Task: estimate the r2SCAN+U shifted to the HSE06 gap result for ZnV3O8 (zinc vanadium oxide) (Iba2).
Answer: refractive index along the a axis at 589 nm 2.28, n (E ∥ b, λ = 589 nm) 2.20 and nc(589 nm) 2.30

Task: estimate the r2SCAN+rVV10 result for CrNbS4 (chromium niobium sulfide) (P2/m).
Answer: Cr–S nearest-neighbor distance 2.40 Å and Nb–S nearest-neighbor distance 2.43 Å

Task: estimate the DFT-r2SCAN result for Na5Ti2Si2O9(PO4) (P-1).
Answer: O 2p orbital occupancy per atom 5.1 and centre of gravity of the occupied O 2p states with respect to the top of the valence band -2.69 eV

Task: estimate the DFT-r2SCAN result for Cu3Au8Al2 (C2/m).
Answer: average imaginary part of the interband relative permittivity (800–2500 nm) 53